Compound; System; Functional; Remark; Total cross section for ionization by electron impact at 10 eV [Å²]; Total cross section for ionization by electron impact at 12 eV [Å²]; Total cross section for ionization by electron impact at 15 eV [Å²]; Total cross section for ionization by electron impact at 20 eV [Å²]; Total cross section for ionization by electron impact at 30 eV [Å²]; Total cross section for ionization by electron impact at 50 eV [Å²]
gaseous CoI(CO); name: carbonyliodocobalt; binary-encounter-Bethe (BEB) theory on G0W0 levels//ωB97X-D3(BJ); not checked against measurements; 0.418; 1.56; 3.26; 5.56; 8.93; 11.5
gaseous Mo(NtBu)2Br2; name: dibromobis(tert-butylimido)molybdenum; binary-encounter-Bethe (BEB) theory on G0W0 levels//ωB97X-D3(BJ); not checked against measurements; 0.278; 1.93; 6.76; 16.2; 29.2; 39.1